r2SCAN+rVV10 run on a shorted capacitor of tetragonal (P4mm) PbTiO3 (001) between Ir-ended IrAl(001) electrodes, 16 cation planes thick, ending in TiO2 below and PbO above, CsCl-type IrAl strained to fit the film, abrupt single-domain model, polarized away from the top interface, planes counted from the interface that the polarization points away from (remark: not checked against measurements; the electrode is strained by up to 8.3%) finished: out-of-plane polar cation-anion offset in cation plane 7 = 0.38 Å, out-of-plane polar cation-anion offset in cation plane 8 = 0.29 Å, out-of-plane polar cation-anion offset in cation plane 9 = 0.38 Å, out-of-plane polar cation-anion offset in cation plane 10 = 0.29 Å, out-of-plane polar cation-anion offset in cation plane 11 = 0.38 Å, out-of-plane polar cation-anion offset in cation plane 12 = 0.29 Å